When a freestanding sheet of PbSe in Cmcm, No. 63 (3 ML) is calculated with HSE06@PBE, the IP is 4.72 eV. We ran DFT-PBEsol on Ag3CuI4 in P-43m and found that its orientationally averaged effective hole mass (harmonic average) is 0.383 m_0 and its frequency of the highest optical mode at Γ in the computed cell is 139.4 cm-1.